Simulation summary

W6PCl17 [Imm2], neutral Cl vacancy (site 2 of 8), 24-atom cell by optB88-vdW (remark: doubtful: the moment doesn't fit the electron count, so bands are partly filled on this k-mesh) → total spin moment per cell 0.503 μ_B, max. atomic spin moment ms 0.117 μ_B
AgIn2Te3I [Cm], Cl substituting for Te (next to 3 In), 5.56% Cl by LDA → calculated HOMO-LUMO energy gap ΔEHL 0.000 eV